Simulation summary

When BaCo2Cu (Cm, monoclinic) is calculated with hybrid DFT (HSE06), the density of states N(E) averaged over approximately E_F ± 0.4 eV is 0.467 states/eV per atom, the spin polarization near the Fermi level is -18.03 % and the largest local magnetic moment (spin contribution) is 2.107 μ_B.

We ran AM05 on Cd3Mg2Se5 (Cm, monoclinic) (remark: doubtful: it includes the strain energy of another functional's geometry) and found that its ΔH_f is -0.82 eV per atom.

In the lab, unstrained CoTi3 (phase not stated) shows a band gap of 0 eV (a metal, no gap). We ran hybrid DFT (HSE06) on CoTi3 (Immm, orthorhombic) (+4.5% shear strain between [100] and [001]) and found that its calculated energy gap is 0.00 eV.

When MnAsS4 (C2/m) is calculated with hybrid DFT (HSE06), the magnetic moment per atom is 0.38 μB/atom.

When Tl2Ga2S3Te (P3m1) is calculated with DFT (LDA), the wavenumber of the lowest-lying optical phonon at the Brillouin zone centre (negative if imaginary) is 14.82 1/cm.

We ran DFT (r2SCAN) on CoIn2 (I4/mcm) (remark: doubtful; without LO-TO splitting) and found that its highest optical phonon frequency at Γ is 237 1/cm.

When TeP2O6F2 (P-3) is calculated with SevenNet-l3i5+D3(BJ) (machine-learned potential) (remark: without LO-TO splitting), the highest optical phonon frequency at Γ is 999 1/cm.

When NbNiTa (Fmmm, orthorhombic) is calculated with DFT-PBEsol, the density of states N(E) averaged over approximately E_F ± 0.2 eV is 1.082 states/eV per atom, the Voigt–Reuss–Hill shear modulus is 76.70 GPa, the modulus of elasticity (Hill average) is 206.3 GPa, the direction-averaged ω_p is 3.991 eV, the (ρλ)_avg over directions is 9.064 10⁻¹⁶ Ω m² and the VRH Poisson's ratio is 0.344.